When gaseous LaCl3(OMe2) (name: trichloro(dimethyl ether)lanthanum) is calculated with binary-encounter-Bethe (BEB) theory on G0W0 levels//ωB97X-D3(BJ) (remark: not checked against measurements), the total electron-impact ionization cross section at 12 eV is 0.801 Å², the total electron-impact ionization cross section at 15 eV is 4.19 Å², the total electron-impact ionization cross section at 20 eV is 9.45 Å², the total electron-impact ionization cross section at 30 eV is 16.7 Å², the total electron-impact ionization cross section at 50 eV is 22.5 Å² and the total electron-impact ionization cross section at 70 eV is 23.5 Å².
When gaseous HfCl4(thf) (name: tetrachloro(tetrahydrofuran)hafnium) is calculated with binary-encounter-Bethe (BEB) theory on G0W0 levels//ωB97X-D3(BJ) (remark: not checked against measurements), the total electron-impact ionization cross section at 12 eV is 0.358 Å², the total electron-impact ionization cross section at 15 eV is 3.99 Å², the total electron-impact ionization cross section at 20 eV is 10.9 Å², the total electron-impact ionization cross section at 30 eV is 20.6 Å², the total electron-impact ionization cross section at 50 eV is 28.3 Å² and the total electron-impact ionization cross section at 70 eV is 29.8 Å².
We ran binary-encounter-Bethe (BEB) theory on G0W0 levels//ωB97X-D3(BJ) on gaseous SiFBr3 (name: tribromofluorosilane) (remark: not checked against measurements) and found that its total electron-impact ionization cross section at 12 eV is 0.264 Å², its total electron-impact ionization cross section at 15 eV is 2.49 Å², its total electron-impact ionization cross section at 20 eV is 6.24 Å², its total electron-impact ionization cross section at 30 eV is 11.2 Å², its total electron-impact ionization cross section at 50 eV is 14.9 Å² and its total electron-impact ionization cross section at 70 eV is 15.4 Å².
When gaseous SnCl3(OCH2CF3) (name: trichloro(2,2,2-trifluoroethoxo)tin) is calculated with binary-encounter-Bethe (BEB) theory on Hartree-Fock orbitals with an ωB97M-V threshold (remark: not checked against measurements), the total electron-impact ionization cross section at 12 eV is 0.0544 Å² and the total electron-impact ionization cross section at 15 eV is 1.08 Å².
When gaseous CCl3O (name: trichloromethoxy radical) is calculated with binary-encounter-Bethe (BEB) theory on G0W0 levels//ωB97X-D3(BJ) (remark: not checked against measurements), the total electron-impact ionization cross section at 12 eV is 0.0196 Å², the total electron-impact ionization cross section at 15 eV is 1.29 Å², the total electron-impact ionization cross section at 20 eV is 4.07 Å², the total electron-impact ionization cross section at 30 eV is 8.24 Å², the total electron-impact ionization cross section at 50 eV is 11.9 Å² and the total electron-impact ionization cross section at 70 eV is 12.8 Å².
When gaseous AlMe(OH)2 (name: dihydroxo(methyl)aluminium) is calculated with binary-encounter-Bethe (BEB) theory on G0W0 levels//ωB97X-D3(BJ) (remark: not checked against measurements), the total electron-impact ionization cross section at 12 eV is 0.0841 Å², the total electron-impact ionization cross section at 15 eV is 1.03 Å², the total electron-impact ionization cross section at 20 eV is 3.22 Å², the total electron-impact ionization cross section at 30 eV is 6.40 Å², the total electron-impact ionization cross section at 50 eV is 9.15 Å² and the total electron-impact ionization cross section at 70 eV is 9.85 Å².
We ran binary-encounter-Bethe (BEB) theory on Hartree-Fock orbitals with an ωB97M-V threshold on gaseous YCl2(OSiMe3) (name: dichloro(trimethylsiloxo)yttrium) (remark: not checked against measurements) and found that its total electron-impact ionization cross section at 12 eV is 0.437 Å², its total electron-impact ionization cross section at 15 eV is 2.78 Å², its total electron-impact ionization cross section at 20 eV is 8.38 Å², its total electron-impact ionization cross section at 30 eV is 15.8 Å², its total electron-impact ionization cross section at 50 eV is 21.8 Å² and its total electron-impact ionization cross section at 70 eV is 23.1 Å².